formula  space group  case  theory  remark  formation enthalpy [eV]
Zr6RhAs2  P31m  neutral Zr vacancy (13-fold site), 27-atom cell, from the pure elements  optB88-vdW  doubtful: it includes the strain energy of another functional's geometry  2.7
VNbI6  P-31m  neutral Ar interstitial defect (Ar_i), pure-element reservoirs, 24-atom supercell  r2SCAN+D3(BJ)  doubtful  1.7
Cu2Ag7  C2/m  neutral Cu vacancy defect (VCu), Cu-rich case, periodic cell with 36 atoms  DFT (PBEsol)  -  0.6
MgCe2Si2  P4/mbm  neutral Mg vacancy, 30-atom cell, from the pure elements  MACE-MPA-0 (machine-learned potential)  -  1.4
In2Hf6N  Fm-3m  neutral Hf vacancy defect (VHf), pure-element reservoirs, 36-atom supercell  DFT (PBEsol)  -  2.2
LiLa2SbO6  P21/c  neutral Li vacancy, 40-atom cell, from the pure elements  SevenNet-0 (machine-learned potential)  -  3.7
Al2In2N3P  Pm  neutral N vacancy defect (VN) (site 1 of 3), -2.4% biaxial epitaxial strain on (001) (ordered-phase indexing), 32-atom simulation cell, elemental phases as reference  optB88-vdW  doubtful: it includes the strain energy of another functional's geometry  -1.1
Al4Ga2As3Sb3  Pm  neutral antisite Al on the As sublattice (AlAs) (site 1 of 3), pure-element reservoirs, 24-atom supercell  DFT (LDA)  doubtful: it includes the strain energy of another functional's geometry  2.1
La3Pt2  R-3  neutral Pt-on-La antisite (14-fold site), 30-atom cell, La-rich  DFT (r2SCAN)  -  1.5
Fe2CaBa3O9  P-3m1  neutral antisite Ca on the Ba sublattice (CaBa) (site 1 of 2), pure-element reservoirs, 30-atom supercell  DFT (PBEsol)  -  0.5
Pd8Pt  I4/mmm  neutral Pd vacancy defect (VPd) (next to 10 Pd and 2 Pt), Pd-rich case, periodic cell with 27 atoms  DFT (PBEsol)  -  1.5
Al6CuPt3  P3m1  neutral Pt interstitial (Pt_i), pure-element reservoirs, 40-atom supercell  DFT (r2SCAN)  -  -1.6